Calculated properties

| crystal | symmetry | method | net magnetic moment [μB/atom] |
|---|---|---|---|
| Co3Al3Cr2O12 | R3 | r²SCAN+U | 0.30 |
| KB2H7 | Iba2 | r²SCAN | 0.00 |
| CsAlAs2S5 | C2 | r²SCAN+rVV10 | 0.00 |
| Sc6FeHg2 | P-62m | PBEsol | 0.00 |
| CsHgCl3 | Pnma | r²SCAN+rVV10 | 0.00 |
| MnRhTe | F-43m | PBE | 1.34 |
| NiMo2O7 | R-3 | PBE | 0.20 |
| CrO3 | P-1 | r²SCAN+rVV10 | 0.00 |
| C14 LaOs2 | - | r²SCAN | 0.00 |
| Ta5SnSi2 | Fmmm | r²SCAN | 0.00 |
| RhO2H | P213 | r²SCAN+rVV10 | 0.00 |
| BiO(IO3) | P2_1 | HSE06 | 0.00 |
| La2Pd2In | P4/mbm | r²SCAN | 0.00 |
| KLuOF2 | P4/mmm | PBE | 0.00 |
| Hf5Si3 | P63/mcm | PBE | 0.00 |
| Eu2MgSiO6 | Fm-3m | PBE | 1.20 |
| SrLu2Al2O7 | I4/mmm | r²SCANh | 0.00 |
| MnBr2 | Pnnm | r²SCAN+U+rVV10 | 0.00 |
| wurtzite NH4F | - | PBE | 0.00 |
| K4V2O7 | P1 | r²SCAN | 0.00 |
| SiO2N | Fdd2 | r²SCAN | 0.00 |
| BiIr2SbS2 | P2_1 | r²SCAN+rVV10 | 0.00 |
| PbIBr | Pnma | HSEsol | 0.00 |
| YPt2Al | R-3m | r²SCAN | 0.00 |